Simulation summary

CuAu-I ordered InGaAs2 (P-4m2), defect pair of an interstitial H atom and a Ga vacancy, In and Ga in alternate (001) planes (the real alloy is mostly random), charge -2 by r2SCAN meta-GGA (remark: such values missed their lab check; one k-point can split like atoms by about 0.3 eV) => initial-state As 3d core-level binding energy shift relative to the pristine crystal for an atom 2.1 Å from the defect center -0.26 eV, initial-state chemical shift of the As 3d binding energy with respect to the defect-free host, averaged over 2 atoms located 2.5 Å from the center of the defect -0.97 eV, initial-state As 3d core-level binding energy shift relative to the pristine crystal for an atom 2.6 Å from the defect center -0.95 eV
zinc-blende BAs, Ge dopant on a B site, charge +1 by r2SCAN meta-GGA (remark: such values missed their lab check) => initial-state chemical shift of the As 3d binding energy with respect to the defect-free host, averaged over 4 atoms located 2.3 Å from the center of the defect 0.66 eV
zinc-blende GaAs (F-43m), Li on Ga's site, charge -2 by r2SCAN meta-GGA (remark: such values missed their lab check; one k-point can split like atoms by about 0.3 eV) => initial-state chemical shift of the As 3d binding energy with respect to the defect-free host, averaged over 4 atoms located 2.4 Å from the center of the defect -1.14 eV